First-principles data

## alpha-Al2O3 [R-3c], La on Al's site next to Y on Al's site, charge -1, spin 1/2, about C1 symmetry
DD-PBE0 on HSE06 geometries results
sum of Al atomic spin populations: 0.08 electrons
sum of La atomic spin populations: 0.23 electrons
sum of O atomic spin populations: 0.38 electrons
sum of Y atomic spin populations: 0.30 electrons